When YIr4In (F-43m) is calculated with r2SCAN, the bare intraband plasma frequency ħω_p is 3.41 eV, the lowest plasmon frequency is 14.78 eV, the −Re(ε)/Im(ε) at a wavelength of 633 nm is 0.18, the fraction of incident sunlight absorbed by an opaque specimen is 35 %, the VLT (10 nm film) is 14 % and the average interband ε₂ between 800 and 2500 nm is 57.